TiSn₃S₄TeSe₃ (space group Cm); TPSS (remark: doubtful: it includes the strain energy of another functional's geometry); excess enthalpy over a mechanical mixture of C2/m TiSn₃S₄Te₄ and C2/m TiSn₃S₄Se₄ 1.123 meV/atom